DFT results

anti-B-sesquioxide-type trimagnesium dinitride (100), 15.3-Å-thick slab | DFT-PBEsol | specific surface energy: 1.52 J/m2
MnCo3Al4 (P4/mmm), (110) surface, 4.0 Å film | hybrid DFT (HSE06) (remark: doubtful: it includes the strain energy of another functional's geometry) | specific surface energy: 1.61 J/m2
tetragonal RhPtCu₄ (110) (P4/mmm), 5.7-Å-thick slab | PET-MAD-S 1.6 (machine-learned potential) | specific surface energy: 1.93 J/m2
orthorhombic SrMg₂Au (110) (Cmcm), 8.2-Å-thick slab | DFT-PBEsol | specific surface energy: 0.85 J/m2
monoclinic La₄GaSb (100) (C2/c), 12.3-Å-thick slab | DFT-PBEsol | specific surface energy: 1.06 J/m2
Mo3IrPt2 (P2/m), (100) surface, 9.7 Å film | DFT (LDA) (remark: doubtful: it includes the strain energy of another functional's geometry) | specific surface energy: 3.02 J/m2
double perovskite Y₂CoMnO₆ (010), 8.3-Å-thick slab | DFT (r2SCAN) | specific surface energy: 1.56 J/m2
rhombohedral Zr₂AlN (11-20) (R-3m), 6.4-Å-thick slab | optB88-vdW (remark: doubtful: it includes the strain energy of another functional's geometry) | specific surface energy: 2.05 J/m2
tetragonal CrRh₂ (001) (I4/mmm), 11.0-Å-thick slab | DFT-PBEsol | specific surface energy: 2.34 J/m2
tetragonal SrMg₂Zn₂ (100) (I4/mmm), 8.8-Å-thick slab | r2SCAN+rVV10 | specific surface energy: 0.91 J/m2
Sc2NS (P63/mmc), (11-20) surface, 8.3 Å film | DFT-PBEsol | specific surface energy: 1.73 J/m2
monoclinic La₂CuSi₂ (010) (C2/m), 8.4-Å-thick slab | PET-OMAD-S (machine-learned potential) | specific surface energy: 1.15 J/m2
orthorhombic Cs₂AgCuO₄ (010) (Amm2), 10.4-Å-thick slab | DFT (r2SCAN) | specific surface energy: 0.19 J/m2
monoclinic Nb₂V₂C₃ (001) (C2/m), 14.9-Å-thick slab | PET-OMat-S (machine-learned potential) | specific surface energy: 1.95 J/m2
hexagonal Sc₆RuGe₂ (10-10) (P-62m), 18.7-Å-thick slab | DFT (r2SCAN) | specific surface energy: 1.27 J/m2
Mo3Ru2Ni (P-6m2), (11-20) surface, 6.8 Å film | HISS (remark: doubtful: it includes the strain energy of another functional's geometry) | specific surface energy: 2.76 J/m2